Task: estimate the r²SCAN+rVV10 result for a-Zn0.58Ga0.22W0.2O1.51 (remark: a learned potential made the glass; this method failed its lab check; its conductivities tend to be low).
Answer: harmonic (Allen-Feldman) thermal conductivity at 600 K 0.680 W/(m K)